Calculated properties

According to optB88-vdW//rev-vdW-DF2, the reaction cyclo[CH2CH2CH2CH2CH]* → cyclo[CH2CH2CH2CHCH]* + H* on Mo/Si-terminated tetragonal MoSi2(110) (remark: not checked against measurements) has a reaction energy E_rxn, non-interacting separate adsorbates of 0.08 eV.
At the HSE06 level, N_{O}-N_{O} in o-HfO₂ [Pca2₁, #29] (charge +1, spin 1/2, on the O site with 3 Hf at a mean 2.10 Å and the O site with 3 Hf at a mean 2.10 Å, about C1 symmetry, nucleus: Hf with 6 O at 2.10 to 2.31 Å and 1 N at 2.17 Å, 3.04 Å from the atom with the most spin) (remark: the electron may be partly the host's own) shows an integrated spin magnetization in the atom's Voronoi volume of 0.033 electrons, a s-projected spin magnetization within the atom's PAW sphere of 0.002 electrons, a site-projected net spin of p character (PAW sphere) of 0.004 electrons and a d-orbital spin population in the atom's PAW sphere of 0.027 electrons.
At the r2SCAN+rVV10 level, the etch step (*N)2(*NH)SiH + HF(g) + NH3(g) → (*N)2(*NH)SiF + H2(g) + NH3(g) (HF replacing H, with NH3 as the proton's relay) on β-Si₃N₄(0001) with 6.0 Si-H and 6.0 NH per nm² (supercell cross-section 1.50 nm²) (remark: the saddle covers only part of the step) shows a TS imaginary frequency (lower bound) of 284 cm^-1.
According to optB88-vdW//rev-vdW-DF2, the reaction SiC(CH3)(NCH3)2* → Me-amd* + Si* on Ni/Si-terminated NiSi(010) (axes b < a < c) (Me-amd: N,N'-dimethylacetamidinate) (remark: not checked against measurements; the surface itself rearranges; a pose that displaces a surface atom is lower) has a reaction energy E_rxn, non-interacting separate adsorbates of -1.06 eV.
According to rev-vdW-DF2 with HSE06 band edges, Ca_{Zn} in zinc blende ZnS [F4̄3m, #216] (Δμi = 0 for all elements, relative to the elemental phases) (remark: not checked against measurements) has an E_form (EF at midgap) of -1.50 eV and a favoured charge state with the Fermi energy at the middle of the band gap of 0.00 e.
According to r2SCAN+rVV10, the band of the Si-O stretch of O bonded to Mo and Si (mixed with the Mo-O stretch of O bonded to Mo and Si; one mode per cell) at the reacting site after the step O-MoCl4* + H2S → O-MoCl3(SH)* + HCl (earlier: MoCl5 binds at O-H and loses Cl as HCl) on hydroxylated (101) face of α-cristobalite SiO₂ with 4.9 OH nm⁻² present as single silanols (supercell cross-section 1.6 nm²) (remark: not checked against measurements; the product may have lower forms) has an IIR per cell (E ⊥ surface) of 480 km/mol.
According to rev-vdW-DF2, a parallel-stacked MoSi₂N₄ bilayer on the sliding path from AbBcBbA BcCaCcB to AbBcBbA CaAbAaC stacking (+4% equibiaxial strain, bottom-up stacking notation, uppercase anions) (remark: the same calculation in r2SCAN+rVV10 missed its lab check) has a domain wall width w_shear (FK model) of 6.19 nm.
According to r2SCAN with half a core hole, an O atom (neighbours Zn at 1.93 Å (which has 4 O), Zn at 2.12 Å (4 O), In at 2.12 Å (5 O), In at 2.24 Å (6 O)) in amorphous indium zinc oxide with an atomic In:Zn ratio of 2:1 (undefected host, quenched structure no. 6, broadening width 1 eV, energies corrected to reproduce the experimental peak in ZnO) (remark: such values missed their lab check; a learned potential made the glass) has an O K-edge absorption onset at a cross section of 0.25 Mb of 531.59 eV, an O K-edge XAS intensity-weighted average energy (IWAE, 528–548 eV) of 538.55 eV, an energy of the 1st of 3 peaks in the oxygen K-edge X-ray absorption spectrum of 533.9 eV, a position of the 2nd of 3 oxygen K-edge absorption peaks of 536.8 eV and an O K-edge absorption peak energy (3rd of 3 peaks) of 539.4 eV.
At the HISS level, C_O with added F near the a-HfO₂/a-InGaZnO₄ interface (3.1 Å deep in a-InGaZnO₄, measured from interface 1) (remark: one site in one model; includes a wider rearrangement of the stack; an unsure charge correction; not checked against measurements) shows a binding energy with respect to atomic F (positive = exothermic binding) at EF = EV of amorphous InGaZnO₄ of 1.16 eV, an Eb(F) at EF = midgap of a-InGaZnO₄ (vs. free F atom, Eb > 0 means bound) of 2.93 eV and a fluorine binding energy (positive when bound, relative to the free atom) for EF at the bottom of the conduction band of amorphous InGaZnO₄ of 4.71 eV.
According to rev-vdW-DF2, an antiparallel (AP) bilayer with MgCl₂ above HfS₂ in the sliding transition from initial AbC AcB to final AbC BaC stacking (bottom-up stacking notation, uppercase anions, strained into a commensurate 1×1 cell) (remark: not checked against measurements) has a lattice const. of 3.622 Å, a change in the potential step ΔV = V(vacuum above) − V(vacuum below) of -17.1 mV, a switchable 2D polarization (half the absolute change in out-of-plane dipole moment per unit area) of 0.076 pC/m and a theoretical interlayer shear strength, sliding out of AbC AcB stacking of 275 MPa.
According to r2SCAN+rVV10, the reaction O-AlMeCl* + O3 → O-AlCl(CH2-OOOH)* (oxidant's insertion; following O-H* + AlMe2Cl → O-AlMeCl* + CH4; the grafted Al is bonded to one O and two OH of the surface) on hydroxyl-covered α-Al₂O₃(0001) surface bearing 15.3 bridging OH groups nm⁻² (periodic surface cell, 1.37 nm²) (remark: not checked against measurements) has an adsorption energy prior to reaction, negative for binding of -0.53 eV and a ΔE_rxn from the separated reactants to the product of -2.30 eV.
At the r2SCAN+rVV10 level, the 6-cation-layer free-standing (100) slab of α-PbO₂-structured TiO₂ (Pbcn) (Miller indices referred to a 4.5 × 5.5 × 4.9 Å cell, 3 H₂O adsorbed per 27 Å² surface cell on each side) (remark: not checked against measurements) shows a surface stress fxx (x along the 4.88 Å cell edge, tensile > 0) of -2.31 N/m, an in-plane surface stress normal to the 4.88 Å lattice vector (positive = tensile) of -1.93 N/m and an absolute in-plane shear surface stress parallel to the 4.88 Å cell edge of 0.00 N/m.
At the B3LYP-D4/C-PCM with no outer waters level, [Ba(C₂H₄O₇P₂)(H₂O)₄]2- (solvent: water) (distorted capped trigonal prismatic, singlet, ligand bound by 3 phosphoryl O, protonated at alcohol O; ligand, in any protonation state: 1-hydroxyethane-1,1-diphosphonate) shows a distance from the most positive H to its bonded O atom of 0.970 Å, an E_ZPE of 464.3 kJ mol⁻¹ and a co-ordination number of the barium centre of 7.
According to rev-vdW-DF2, NO adsorbed on the Al/Ru termination of RuAl(110) (remark: this method missed its lab check) has an adsorption energy ΔE_ads (exothermic negative) of -2.85 eV and a formation energy E_f with respect to gaseous NH₃, H₂O and H₂ of 1.36 eV.
At the r²SCAN level, a single interstitial Zr atom in a-WSi₂ (optimized from starting points in the largest free-volume pockets, avg. over sites) (remark: not checked against measurements; a learned potential made the glass; the glass settled further at some sites) shows a formation energy in the Zr-rich limit (bulk Zr reference) of -1.23 eV.
At the ωB97M-V/C-PCM//B3LYP-D4 level, the aqueous-phase reaction SiF₃-Si(SiH₃)₂GeH₃ + H2O (Si–Si cleavage, SiGe cluster model) (microsolvated by 3 additional waters, in pure water, associative channel) (remark: this method missed its lab check) shows an activation free energy at 25 °C (largest rise from the reactants or any earlier minimum) of 86.0 kJ mol⁻¹ and a log10 of the Eyring rate constant per bond (s⁻¹) in pure water at 25 °C of -2.3.
At the HSE06 level, Ag_{Si} in beta-SiC (3C polytype, charge -1, spin 1, about C3v symmetry, nucleus: Si with 4 C at 1.82 to 1.89 Å, 1.82 Å from the atom with the most spin, mean of 3 alike) shows an integrated spin magnetization in the atom's Voronoi volume of 0.000 electrons, a s-projected spin magnetization within the atom's PAW sphere of -0.002 electrons, a site-projected net spin of p character (PAW sphere) of -0.005 electrons and a d-orbital spin population in the atom's PAW sphere of 0.006 electrons.
At the PBEsol on rescaled r2SCAN geometries level, Cl at a vacancy trap on the Si sublattice of RhSi [Pnma, #62] (Cl coordination: 6 Rh + 2 Si, incl. E_f of the Si vacancy, μ_Cl from Cl₂(g), μ_Si from elemental Si) (remark: not checked against measurements) shows an energy of solution ΔE_sol (ZPE not included) of 3.13 eV and an energy of solution corrected for zero-point vibrations using r2SCAN frequencies of 3.16 eV.
According to DD-PBE0 on HSE06 geometries, Te_{Si}-Oᵢ in diamond cubic Si [Fd3̄m, #227] (charge state +1, total spin 1/2, point group approx. Cs) (remark: probably depends on the cell's size) has a total oxygen spin population of 0.01 electrons, a total silicon spin population of 0.97 electrons and a total tellurium spin population of 0.02 electrons.
At the optB88-vdW//rev-vdW-DF2 level, decomposition of adsorbed SiH(CH₃)₃ to adsorbed SiH(CH₃)₂ and adsorbed CH₃ on Mo(110) with 10.7 preadsorbed O atoms per nm² (cell cross-section 1.12 nm^2) (remark: the same calculation in rev-vdW-DF2 missed its lab check on clean surfaces' barriers; the layer has a lower arrangement that the search missed; a lower path, on which other bonds change too, may exist; the clean surface's value is doubtful; further bonds break past the saddle) shows a TS energy shift, covered minus clean surface, gas-referenced of 0.26 eV.
According to optB88-vdW//rev-vdW-DF2, the reaction Mo((CH3)3CN)(N(CH3)2)2* → Mo((CH3)3CN)(N(CH3)2)* + N(CH3)2* on Si-terminated Mo5Si3(110) (remark: the same calculation in rev-vdW-DF2 missed its lab check; the barrier may be too low, as DFT didn't follow the whole path) has an Ea from the adsorbed reactant of 0.05 eV.
At the RPBE level, the W adatom on Si/W-terminated C11b WSi2(103) (ideal cut) (remark: the same calculation in r2SCAN missed its lab check on pure metals' adatoms; its lowest form is W on Si's site plus Si adatom; this ideal face wouldn't be stable in equilibrium; may not be converged with the cell's size) shows a ΔEf + ΔEm for diffusive transport along [010], stoichiometric crystal at 300 °C of 2.06 eV.
At the RPBE//r2SCAN+rVV10 level, the reaction HCl(g) → Cl(surface) + 1/2 H2(g) on Cl adsorbed on clean Ru(101̄0), coverage 8.7 nm⁻² (0.92 nm^2 surface supercell) (remark: r2SCAN+rVV10 missed its lab check; r2SCAN+rVV10's magnetism here may be an artefact) shows an average reaction energy from zero to this coverage of -0.87 eV.
According to PW6B95-D3(BJ) on a saddle from the learned potential OrbMol-v2, the abstraction reaction GeCl₂ + GeH₃ → GeCl + GeH₃Cl in the gas phase (remark: not checked against measurements; DFT didn't confirm this saddle) has an electronic energy of the doublet transition state relative to the separated reactants of -19.4 kJ mol⁻¹.
At the binary-encounter-Bethe (BEB) theory on G0W0 levels//ωB97X-D3(BJ) level, gaseous MoCl3Br2 (name: dibromotrichloromolybdenum) (remark: not checked against measurements) shows a maximum total electron ionization cross section σ_max of 23.8 Å² and an electron energy at the ionization cross section maximum of 66 eV.
At the HISS level, N_{B} in BN [F4̄3m, #216] (M_tot = 0 μ_B at q = +2, M_tot = 1 μ_B at q = +1) shows a mass-weighted atomic displacement between the relaxed +2 and +1 charge states of 1.76 amu^½ Å and a maximum atomic displacement between charge states +2 and +1 of 0.32 Å.
According to HSE06 on r2SCAN+rVV10 geometries, layered hexagonal (held flat) ZnO with Be on 8.33% of the cation sites (clamped to the wurtzite phase's (0001) plane at +2% biaxial strain, one quasi-random Zn44Be4O48 cell) (remark: not checked against measurements) has a ΔE vs. wurtzite film of 188.6 meV per formula unit.
At the CCSD(T)//ωB97X-D3(BJ) level, the gas-phase dissociation ZrCpF2 → ZrCpF + F (remark: not checked against measurements) shows a BDE at 0 K of 6.73 eV.
According to HSE06 (partly with r2SCAN force constants) + T-matrix and Boltzmann transport, Mg_{C} in diamond (C) (charge state 0, 2 unpaired spins) (remark: the same calculation in r2SCAN missed its lab check; leaves out scattering by the defect's spin or reorientation; rough, as its spin state depends on the k-points; rough, as a distortion around the defect is nearly unstable) has a lattice thermal conductivity at 300 K for a defect concentration of 1 × 10¹⁷ cm⁻³ of 2530 W/(m K), a phonon thermal conductivity at 300 K and a defect density of 1 × 10¹⁸ cm⁻³ of 2150 W/(m K), a phononic thermal conductivity at 300 K with 1 × 10¹⁹ defects per cubic centimetre of 1160 W/(m K) and a phonon thermal conductivity at 300 K and a defect density of 1 × 10²⁰ cm⁻³ of 313 W/(m K).
According to r2SCAN ΔSCF, an O atom (neighbours Zn at 1.91 Å (which has 4 O), Zn at 1.94 Å (5 O), In at 2.07 Å (5 O), In at 2.34 Å (6 O)) in amorphous indium zinc oxide with an atomic In:Zn ratio of 5:1 (sample 5, generated by quenching, no defect introduced) (remark: not checked against measurements; a learned potential made the glass) has an O 1s binding energy relative to the average for oxygen in the defect-free film of 0.12 eV.
At the HSE06 level, Pd on Mo's site in 3R-MoS2 [R3m] (remark: a lower state may be missing) shows an E_ZPL (electron capture, initial charge 0) of 0.78 eV, a reorganization energy for electron capture by the q = 0 defect of 0.03 eV, an emission peak energy for radiative electron capture in charge state 0 of 0.75 eV and an emission linewidth at 300 K for electron capture by the 0 charge state of 0.10 eV.
At the HSE06 on r2SCAN geometries level, an O atom (bonded to 2 In and 2 Zn; 3.86 Å from the defect) at an O vacancy (charge +2; the missing O was bonded to 1 In and 3 Zn; nearest metals Zn at 2.5 Å, In at 2.8 Å, Zn at 2.9 Å, Zn at 3.0 Å and Zn at 3.1 Å) in amorphous In-Zn oxide (In:Zn = 1:2) (remark: such values missed their lab check; a learned potential made the glass) shows a ¹⁷O quadrupolar coupling constant C_Q of -2.58 MHz.